Computed values

At the hybrid DFT (HSE06) level, the (001) surface plane of InLuO3 (Pnma) (10.8 Å thick film) shows a ⟨d_NN⟩ of 2.129 angstrom, a vertical distance between the film's topmost and bottommost nuclei of 9.648 angstrom and a shortest nearest-neighbor distance of 2.089 angstrom.
According to hybrid DFT (HSE06), the (100) surface plane of BiSr4Te2Br (I4/mmm) (9.9 Å thick film) has a CBM depth below vacuum of 2.14 eV.
At the DFT (r2SCAN) level, CaPt2In (P63/mmc) shows an average volume per atom of 20.3 A^3/atom.
At the N12 level, a neutral vacancy on the neptunium sublattice (V_Np) in neptunium monosulfide (Pm-3m) (32-atom supercell, Np-rich conditions) (remark: doubtful: it includes the strain energy of another functional's geometry) shows an energy of formation of -0.50 eV.
According to HSE12s, a neutral vacancy on the platinum sublattice (V_Pt) in AlZn2PdPt2Ti3 (Amm2) (cell size N_atoms = 27) has a DOS within ~0.4 eV of E_F of 0.573 states/eV per atom.
Measurements on HgS (phase not stated) find an ionisation energy of 5.9 eV (photoelectric threshold). According to hybrid DFT (HSE06), the (101) surface plane of mercury sulfide (P4_2/mnm) (14.4 Å thick film) has an ionization energy of 6.48 eV.
According to DFT (PBEsol), Y2AuP2O (C2/m) has a formation energy per atom of -1.76 eV atom⁻¹.
According to hybrid DFT (HSE06), a slab cut parallel to the (100) plane of SnZr2 (with a thickness of about 8 Å) has an E_vac − E_F of 3.80 eV.